{"formula": "Fe1 Nb1 Se4", "sg": "P-6m2", "case": "-2.4% (0001) biaxial strain", "xc": "rev-vdW-DF2", "ε⊥ (normal to the (0001) plane) [%]": 1.484}
{"formula": "N2 Ta1 W1", "sg": "P3m1", "case": "-1.6% (0001) biaxial strain", "xc": "DFT (PBE)", "ε⊥ (normal to the (0001) plane) [%]": 1.364}
{"formula": "Al1 Ga1 In2 O6", "sg": "R3", "case": "+2.4% (0001) biaxial strain", "xc": "DFT (PBEsol)", "ε⊥ (normal to the (0001) plane) [%]": -2.011}
{"formula": "Au1 Ge2 Sb1 Te5", "sg": "P3m1", "case": "-2% (0001) biaxial strain", "xc": "rev-vdW-DF2", "ε⊥ (normal to the (0001) plane) [%]": 2.963}
{"formula": "C4 Ge4 Si7 Sn1", "sg": "P3m1", "case": "+1.6% (0001) biaxial strain", "xc": "DFT (PBEsol)", "ε⊥ (normal to the (0001) plane) [%]": -0.647}
{"formula": "C5 Ge1", "sg": "P3m1", "case": "-1.2% (0001) biaxial strain", "xc": "DFT (PBEsol)", "ε⊥ (normal to the (0001) plane) [%]": 0.269}
{"formula": "Cu1 K5 Sb2", "sg": "R-3m", "case": "-2.4% (0001) biaxial strain", "xc": "DFT (PBEsol)", "ε⊥ (normal to the (0001) plane) [%]": 0.495}
{"formula": "Hf1 N5 Ti2 Zr2", "sg": "R3m", "case": "+0.8% (0001) biaxial strain", "xc": "DFT (PBEsol)", "ε⊥ (normal to the (0001) plane) [%]": -0.635}